| Formula | Space group | Case | Theory | Remark | Result |
|---|---|---|---|---|---|
| NiSnSb | R-3m, rhombohedral | Pb_Sb center, 1-in-8 replacement | DFT (LDA) | - | DOS within ~0.4 eV of E_F 0.523 states/eV per atom |
| IrCo4Pt | P-3m1 | (11-20) surface, 7.8 Å film | hybrid DFT (HSE06) | - | calculated band gap 0.00 eV |
| NbWMo2Co12 | Imm2, orthorhombic | - | DFT (PBEsol) | - | DOS within ~0.4 eV of E_F 0.901 states/eV per atom; spin polarization ratio near the Fermi energy -2.45 %; maximum atom-resolved spin moment 0.240 μ_B |
| PrCoGe | P4/nmm, tetragonal | (100) slab, film 4.1 angstroms in thickness | DFT (PBEsol) | - | average nearest-neighbor distance 2.339 Å; distance between the top and bottom atomic planes of the slab 2.280 Å; minimum distance between any two atoms 2.331 Å |
| ordered Cd0.5Hg0.5Te | P3_121, trigonal | V_Te^0 center, 36 atoms per supercell, pure elements as reference | r2SCAN+D3(BJ) | - | defect formation energy 1.39 eV |
| ScIn2AlN4 | R3m | Zn substituting for Al, 1 in 4 | DFT (r2SCAN) | - | cell length a 3.183 Å; unit-cell parameter c 30.98 Å; mean distance between the dopant and its 6 nearest neighbours 2.231 Å; ΔV/V (per-atom volumes) 0.956 % |
| Rh4Cu | I4/m | - | DFT (r2SCAN) | - | cell length a 5.959 Å; unit-cell parameter c 3.760 Å; mass density 11.82 g/cm³; average nearest-neighbor distance 2.648 Å; minimum distance between any two atoms 2.647 Å |
| FePd3 | R-3m, rhombohedral | (11-20) slab, film 6.8 angstroms in thickness | r2SCAN+rVV10 | - | magnetic moment per atom 1.06 Bohr magnetons per atom |
| YSc4AlN6 | C2/m, monoclinic | (100) slab, film 4.7 angstroms in thickness | DFT (LDA) | - | vacuum work function 3.45 eV |
| HfV | Pm-3m, cubic | - | DFT (r2SCAN) | - | average volume per atom 18.7 Å3/atom |
| In2Ga2BAs5 | Cm, monoclinic | In_As^0 center (site 1 of 5), calculated in a cell of 50 atoms | hybrid DFT (HSE06) | - | calculated largest energy gap near the Fermi level 0.458 eV; calculated HOMO-LUMO gap 0.000 eV; total spin magnetic moment of the cell 0.000 μ_B; maximum atom-resolved spin moment 0.000 μ_B |
| NbVCo2Ge2 | Pm, monoclinic | neutral vanadium-on-niobium antisite defect (site 4 of 4), 48 atoms per supercell, pure elements as reference | DFT (r2SCAN) | - | defect formation energy 0.48 eV |
| V4Cr2Mn3 | P-3m1, trigonal | (0001) slab, film 14.9 angstroms in thickness | WC | - | DOS within ~0.2 eV of E_F 0.851 states/eV per atom |
| CePdSb2 | P4/nmm, tetragonal | Pd_Sb^0 center (8-fold site), calculated in a cell of 32 atoms | HISS | doubtful | DOS within ~0.4 eV of E_F 0.691 states/eV per atom |
| MgYPd2 | P4/mmm, tetragonal | (110) slab, film 4.8 angstroms in thickness | DFT (LDA) | - | vacuum work function 3.19 eV |
| MgScPt4Si2 | Amm2, orthorhombic | V_Pt^0 center (site 2 of 2), calculated in a cell of 24 atoms | TM | - | DOS within ~0.4 eV of E_F 0.358 states/eV per atom |
| Bi2InS4I | C2/m, monoclinic | As_S center (next to 1 Bi and 2 In), 1-in-24 replacement | DFT (r2SCAN) | - | cell length a 12.85 Å; length of lattice vector b 3.967 Å; unit-cell parameter c 9.716 Å; mean distance between the dopant and its 3 nearest neighbours 2.816 Å; ΔV/V (per-atom volumes) -0.131 % |
| Sb6S4Te5 | C2/m, monoclinic | free-standing 2D crystal, thickness 1 layer | rVV10 | - | calculated E_g^dir 0.851 eV |
| Co3AuSn2 | - | (10-10)-oriented film, film thickness ~11 Å, plane indexed on the ordered lattice, Si replacing the outermost Sn atoms | hybrid DFT (HSE06) | doubtful | vacuum work function 4.54 eV |
| Nb3N2 | R-3c, rhombohedral | - | DFT (PBEsol) | - | average volume per atom 12.2 Å3/atom |
| CaRhSn2 | P21/m | - | hybrid DFT (HSE06) | - | DOS within ~0.4 eV of E_F 0.307 states/eV per atom |
| Zr3Nb2CN4 | Cm, monoclinic | Ti_Nb center (next to 3 C and 3 N), 1-in-6 replacement | DFT (LDA) | doubtful: it includes the strain energy of another functional's geometry | ΔE_sub -0.96 eV |
| Mn2Co3CuNi2 | Fmmm, orthorhombic | - | DFT (PBEsol) | - | mass density 9.142 g/cm³; average nearest-neighbor distance 2.447 Å; cell length a 6.860 Å; length of lattice vector b 6.983 Å; unit-cell parameter c 7.092 Å; avg. distance from Co to its 12 NNs 2.467 Å |
| Zn3GeSb4 | I-42m | neutral Zn vacancy (site 2 of 2), 32-atom cell, from the pure elements | PET-OMAD-S (machine-learned potential) | - | defect formation energy 1.24 eV |
| zinc-blende MgSe | F-43m | Ti substituting for Mg, 1 in 27 | PBEsol+SOC | - | total spin magnetic moment of the cell 1.982 μ_B; maximum atom-resolved spin moment 1.493 μ_B; maximum magnitude of the site-projected orbital moment 0.044 μ_B |
| Cr4Fe5 | I4/mmm, tetragonal | (110) slab, film 11.8 angstroms in thickness | DFT (r2SCAN) | doubtful: the run may have ended in a false, metastable or unconverged electronic or spin state | surface energy σ 3.13 J/m2 |
| ordered Sn0.375Si0.625 | P3m1, trigonal | Al_Sn center (next to 3 Si and 1 Sn), 8.33% Al substitution | DFT (LDA) | - | DOS within ~0.4 eV of E_F 0.162 states/eV per atom |
| AcGaF6 | R-3m, rhombohedral | O_i^0 center, calculated in a cell of 24 atoms | DFT (LDA) | - | total spin magnetic moment of the cell 2 μ_B; maximum atom-resolved spin moment 1.294 μ_B |
| Pt5S4Se6 | P3m1 | neutral Li interstitial, 60-atom cell | rVV10 | - | DOS within ~0.4 eV of E_F 0.280 states/eV per atom |
| Bi2Se3O10 | C2/c, monoclinic | Pb_Bi center, 1-in-4 replacement | MS1 | - | total spin magnetic moment of the cell 1 μ_B; maximum atom-resolved spin moment 0.302 μ_B |
| Ca3Ir4Ge4 | I-43m | neutral Ge-on-Ir antisite, 33-atom cell, from the pure elements | PET-OMat-S (machine-learned potential) | - | defect formation energy 1.77 eV |
| Ga3N2P | P31m | - | DFT (r2SCAN) | - | cell length a 5.907 Å; unit-cell parameter c 5.585 Å; mass density 5.277 g/cm³; average nearest-neighbor distance 2.022 Å; minimum distance between any two atoms 1.924 Å |